the Hf3Be2C4(0001) surface (R-3m, rhombohedral) was studied in r²SCAN, where its γ_surf equals 1.98 J/m².
Within r²SCAN+rVV10, the Sr14Ge11N6(011) surface (Pmmn, orthorhombic) is found to have a γ_surf of 0.89 J/m².
Within r²SCAN+rVV10, the IrTeSe(301) surface (Pnma, orthorhombic) (remark: may be polar) is found to have a γ_surf of 0.86 J/m².
Within r²SCAN, the LaLu(BO3)2(011) surface (P-1, triclinic) is found to have a γ_surf of 0.77 J/m².
the Cu5HgSn2Te4Se4(001) surface (P-42m, tetragonal) was studied in r²SCAN, where its γ_surf equals 0.34 J/m².
Within r²SCAN, the orthorhombic FeS2(210) surface (no spin) is found to have a γ_surf of 1.51 J/m².
the Ba2Pd(001) surface (P4/mmm, tetragonal) was studied in GGA-PBEsol, where its γ_surf equals 0.40 J/m².
the Co2Pd3(01-15) surface (R-3m, rhombohedral) was studied in r²SCAN, where its γ_surf equals 1.44 J/m².
Within r²SCAN, the YSiHBrF3(001) surface (P2/m, monoclinic) is found to have a γ_surf of 0.02 J/m².
the Re2RuB6(310) surface (Cmcm, orthorhombic) was studied in r²SCAN, where its γ_surf equals 3.14 J/m².
the HfTa4As5(125) surface (I41, tetragonal) was studied in r²SCAN+rVV10, where its γ_surf equals 2.14 J/m².
Within r²SCAN+rVV10, the (101) surface of Ba4ZnGaN4 (I41/amd) is found to have a γ_surf of 0.60 J/m².
Within r²SCAN, the Si11As7(001) surface (P2/m, monoclinic) is found to have a γ_surf of 0.40 J/m².
Within r²SCAN+rVV10, the CuBe2BS4(010) surface (Pnma, orthorhombic) is found to have a γ_surf of 0.60 J/m².
The (010) surface of Ba4Bi2Cd2O10(O2) (P1) was studied in r²SCAN (remark: may be polar), where its γ_surf equals 0.80 J/m².
Within r²SCAN, the wolframite-type MgMoO4(11-1) surface is found to have a γ_surf of 0.75 J/m².
Within r²SCAN+rVV10, the SrNiO3(11-1) surface (C2/c, monoclinic) (no spin) is found to have a γ_surf of 1.32 J/m².
the HgGa2SiP4(100) surface (I-4, tetragonal) was studied in r²SCAN, where its γ_surf equals 0.76 J/m².
Within r²SCAN, the Zr2CoNiGeSb(010) surface (I212121, orthorhombic) (no spin) is found to have a γ_surf of 1.97 J/m².
Within r²SCAN, the (001) surface of Sr2SnO4 (P42/ncm) is found to have a γ_surf of 0.84 J/m².
Within r²SCAN, the HgZn2Te3(010) surface (Imm2, orthorhombic) is found to have a γ_surf of 0.25 J/m².
The (01-13) surface of KYCd2Te4 (P-3m1) was studied in r²SCAN+rVV10, where its γ_surf equals 0.46 J/m².
Within r²SCAN, the Lu2MgO4(100) surface (Fd-3m, cubic) is found to have a γ_surf of 1.23 J/m².
the BaSeF(11-1) surface (C2/m, monoclinic) was studied in r²SCAN (remark: perhaps lowered by a distortion), where its γ_surf equals 0.28 J/m².